First-principles data

We ran DFT (LDA) on an O atom occupying a F lattice site (OF) in RhF<sub>3</sub> [No. 167] (16.7% O) and found that its net spin magnetization integrated over the cell is 0.982 μB and its largest local magnetic moment (spin contribution) is 0.267 μB.
We ran DFT-PBEsol on a Cl atom occupying a Se lattice site (ClSe) (site 2 of 2) in Cd<sub>3</sub>S<sub>2</sub>Se [No. 156] (25% Cl) (remark: doubtful) and found that its net spin magnetization integrated over the cell is 0.165 μB and its largest local magnetic moment (spin contribution) is 0.037 μB.